Calculated properties

gaseous HO2, name: hydroperoxyl radical by binary-encounter-Bethe (BEB) theory on Hartree-Fock orbitals with an ωB97M-V threshold (remark: not checked against measurements) -> total electron-impact ionization cross section at 100 eV 3.14 Å², total electron-impact ionization cross section at 200 eV 2.81 Å², total electron-impact ionization cross section at 500 eV 1.82 Å², total electron-impact ionization cross section at 1000 eV 1.14 Å²
gaseous CoClBr, name: bromochlorocobalt by binary-encounter-Bethe (BEB) theory on Hartree-Fock orbitals with an ωB97M-V threshold (remark: not checked against measurements; Hartree-Fock's electronic state may differ from DFT's) -> total electron-impact ionization cross section at 100 eV 9.39 Å², total electron-impact ionization cross section at 200 eV 7.48 Å², total electron-impact ionization cross section at 500 eV 4.50 Å², total electron-impact ionization cross section at 1000 eV 2.78 Å²
gaseous CrOCl2, name: dichlorooxochromium by binary-encounter-Bethe (BEB) theory on Hartree-Fock orbitals with an ωB97M-V threshold (remark: not checked against measurements; its ionization threshold is unsure; Hartree-Fock's electronic state may differ from DFT's) -> total electron-impact ionization cross section at 100 eV 9.82 Å², total electron-impact ionization cross section at 200 eV 8.03 Å², total electron-impact ionization cross section at 500 eV 4.87 Å², total electron-impact ionization cross section at 1000 eV 3.00 Å²
gaseous PhNO2, name: nitrobenzene by binary-encounter-Bethe (BEB) theory on Hartree-Fock orbitals with an ωB97M-V threshold (remark: not checked against measurements) -> total electron-impact ionization cross section at 100 eV 14.9 Å², total electron-impact ionization cross section at 200 eV 12.4 Å², total electron-impact ionization cross section at 500 eV 7.53 Å², total electron-impact ionization cross section at 1000 eV 4.64 Å²
gaseous SnCl4(NHMe2), name: tetrachloro(dimethylamine)tin by binary-encounter-Bethe (BEB) theory on Hartree-Fock orbitals with an ωB97M-V threshold (remark: not checked against measurements) -> total electron-impact ionization cross section at 100 eV 22.1 Å², total electron-impact ionization cross section at 200 eV 17.2 Å², total electron-impact ionization cross section at 500 eV 9.94 Å², total electron-impact ionization cross section at 1000 eV 5.98 Å²
gaseous Si(O)H2, name: dihydridooxosilicon by binary-encounter-Bethe (BEB) theory on Hartree-Fock orbitals with an ωB97M-V threshold (remark: not checked against measurements) -> total electron-impact ionization cross section at 100 eV 5.11 Å², total electron-impact ionization cross section at 200 eV 4.10 Å², total electron-impact ionization cross section at 500 eV 2.42 Å², total electron-impact ionization cross section at 1000 eV 1.47 Å²
gaseous C2HF3, name: trifluoroethylene by binary-encounter-Bethe (BEB) theory on Hartree-Fock orbitals with an ωB97M-V threshold (remark: not checked against measurements) -> total electron-impact ionization cross section at 100 eV 6.18 Å², total electron-impact ionization cross section at 200 eV 5.65 Å², total electron-impact ionization cross section at 500 eV 3.72 Å², total electron-impact ionization cross section at 1000 eV 2.37 Å²
gaseous SnH(OMe)3, name: hydridotrimethoxotin by binary-encounter-Bethe (BEB) theory on Hartree-Fock orbitals with an ωB97M-V threshold (remark: not checked against measurements) -> total electron-impact ionization cross section at 100 eV 16.0 Å², total electron-impact ionization cross section at 200 eV 13.2 Å², total electron-impact ionization cross section at 500 eV 7.92 Å², total electron-impact ionization cross section at 1000 eV 4.85 Å²
gaseous ZnMe(OSiH3), name: methyl(siloxo)zinc by binary-encounter-Bethe (BEB) theory on Hartree-Fock orbitals with an ωB97M-V threshold (remark: not checked against measurements) -> total electron-impact ionization cross section at 100 eV 10.7 Å², total electron-impact ionization cross section at 200 eV 8.84 Å², total electron-impact ionization cross section at 500 eV 5.51 Å², total electron-impact ionization cross section at 1000 eV 3.46 Å²
gaseous FeOCl2, name: dichlorooxoiron by binary-encounter-Bethe (BEB) theory on Hartree-Fock orbitals with an ωB97M-V threshold (remark: not checked against measurements; its ionization threshold is unsure; Hartree-Fock's electronic state may differ from DFT's) -> total electron-impact ionization cross section at 100 eV 9.40 Å², total electron-impact ionization cross section at 200 eV 7.77 Å², total electron-impact ionization cross section at 500 eV 4.77 Å², total electron-impact ionization cross section at 1000 eV 2.96 Å²
gaseous AuF, name: gold monofluoride by binary-encounter-Bethe (BEB) theory on Hartree-Fock orbitals with an ωB97M-V threshold (remark: not checked against measurements; its ionization threshold is unsure; Hartree-Fock's electronic state may differ from DFT's) -> total electron-impact ionization cross section at 100 eV 6.83 Å², total electron-impact ionization cross section at 200 eV 5.93 Å², total electron-impact ionization cross section at 500 eV 3.77 Å², total electron-impact ionization cross section at 1000 eV 2.37 Å²
gaseous SnCl3(dmae), name: trichloro(2-dimethylaminoethoxo)tin by binary-encounter-Bethe (BEB) theory on Hartree-Fock orbitals with an ωB97M-V threshold (remark: not checked against measurements) -> total electron-impact ionization cross section at 100 eV 24.4 Å², total electron-impact ionization cross section at 200 eV 19.4 Å², total electron-impact ionization cross section at 500 eV 11.4 Å², total electron-impact ionization cross section at 1000 eV 6.90 Å²
gaseous B(SiCl3)Cl2, name: dichloro(trichlorosilyl)borane by binary-encounter-Bethe (BEB) theory on Hartree-Fock orbitals with an ωB97M-V threshold (remark: not checked against measurements) -> total electron-impact ionization cross section at 100 eV 17.9 Å², total electron-impact ionization cross section at 200 eV 13.9 Å², total electron-impact ionization cross section at 500 eV 7.99 Å², total electron-impact ionization cross section at 1000 eV 4.80 Å²
gaseous ZrMeF3, name: trifluoro(methyl)zirconium by binary-encounter-Bethe (BEB) theory on Hartree-Fock orbitals with an ωB97M-V threshold (remark: not checked against measurements; Hartree-Fock's electronic state may differ from DFT's) -> total electron-impact ionization cross section at 100 eV 8.96 Å², total electron-impact ionization cross section at 200 eV 7.91 Å², total electron-impact ionization cross section at 500 eV 5.08 Å², total electron-impact ionization cross section at 1000 eV 3.20 Å²
gaseous CF3CF=CHF, name: (Z)-1,2,3,3,3-pentafluoropropene by binary-encounter-Bethe (BEB) theory on Hartree-Fock orbitals with an ωB97M-V threshold (remark: not checked against measurements) -> total electron-impact ionization cross section at 100 eV 9.02 Å², total electron-impact ionization cross section at 200 eV 8.41 Å², total electron-impact ionization cross section at 500 eV 5.62 Å², total electron-impact ionization cross section at 1000 eV 3.60 Å²
gaseous GaCl3(CO), name: carbonyltrichlorogallium by binary-encounter-Bethe (BEB) theory on Hartree-Fock orbitals with an ωB97M-V threshold (remark: not checked against measurements) -> total electron-impact ionization cross section at 100 eV 13.5 Å², total electron-impact ionization cross section at 200 eV 10.9 Å², total electron-impact ionization cross section at 500 eV 6.61 Å², total electron-impact ionization cross section at 1000 eV 4.09 Å²
gaseous AsCl2(OEt), name: dichloro(ethoxy)arsine by binary-encounter-Bethe (BEB) theory on Hartree-Fock orbitals with an ωB97M-V threshold (remark: not checked against measurements) -> total electron-impact ionization cross section at 100 eV 15.3 Å², total electron-impact ionization cross section at 200 eV 12.1 Å², total electron-impact ionization cross section at 500 eV 7.07 Å², total electron-impact ionization cross section at 1000 eV 4.28 Å²
gaseous N(OH), name: hydroxonitrogen by binary-encounter-Bethe (BEB) theory on Hartree-Fock orbitals with an ωB97M-V threshold (remark: not checked against measurements) -> total electron-impact ionization cross section at 100 eV 3.30 Å², total electron-impact ionization cross section at 200 eV 2.88 Å², total electron-impact ionization cross section at 500 eV 1.82 Å², total electron-impact ionization cross section at 1000 eV 1.13 Å²
gaseous SiH(OMe)3, name: trimethoxysilane by binary-encounter-Bethe (BEB) theory on Hartree-Fock orbitals with an ωB97M-V threshold (remark: not checked against measurements) -> total electron-impact ionization cross section at 100 eV 15.4 Å², total electron-impact ionization cross section at 200 eV 12.7 Å², total electron-impact ionization cross section at 500 eV 7.68 Å², total electron-impact ionization cross section at 1000 eV 4.71 Å²
gaseous HfCl3Br, name: bromotrichlorohafnium by binary-encounter-Bethe (BEB) theory on Hartree-Fock orbitals with an ωB97M-V threshold (remark: not checked against measurements; Hartree-Fock's electronic state may differ from DFT's) -> total electron-impact ionization cross section at 100 eV 15.4 Å², total electron-impact ionization cross section at 200 eV 11.9 Å², total electron-impact ionization cross section at 500 eV 6.85 Å², total electron-impact ionization cross section at 1000 eV 4.12 Å²
gaseous GeCl(OEt), name: chloro(ethoxo)germanium by binary-encounter-Bethe (BEB) theory on Hartree-Fock orbitals with an ωB97M-V threshold (remark: not checked against measurements) -> total electron-impact ionization cross section at 100 eV 12.5 Å², total electron-impact ionization cross section at 200 eV 9.91 Å², total electron-impact ionization cross section at 500 eV 5.79 Å², total electron-impact ionization cross section at 1000 eV 3.50 Å²
gaseous TaFCl4, name: tetrachlorofluorotantalum by binary-encounter-Bethe (BEB) theory on Hartree-Fock orbitals with an ωB97M-V threshold (remark: not checked against measurements; Hartree-Fock's electronic state may differ from DFT's) -> total electron-impact ionization cross section at 100 eV 15.5 Å², total electron-impact ionization cross section at 200 eV 12.5 Å², total electron-impact ionization cross section at 500 eV 7.39 Å², total electron-impact ionization cross section at 1000 eV 4.50 Å²
gaseous Si(nPr)F3, name: trifluoro(propyl)silane by binary-encounter-Bethe (BEB) theory on Hartree-Fock orbitals with an ωB97M-V threshold (remark: not checked against measurements) -> total electron-impact ionization cross section at 100 eV 12.2 Å², total electron-impact ionization cross section at 200 eV 10.4 Å², total electron-impact ionization cross section at 500 eV 6.48 Å², total electron-impact ionization cross section at 1000 eV 4.03 Å²
gaseous PdO2, name: palladium dioxide by binary-encounter-Bethe (BEB) theory on Hartree-Fock orbitals with an ωB97M-V threshold (remark: not checked against measurements; its ionization threshold is unsure; Hartree-Fock's electronic state may differ from DFT's; a ground state's spin is unsure; spin-contaminated) -> total electron-impact ionization cross section at 100 eV 6.88 Å², total electron-impact ionization cross section at 200 eV 6.10 Å², total electron-impact ionization cross section at 500 eV 3.94 Å², total electron-impact ionization cross section at 1000 eV 2.48 Å²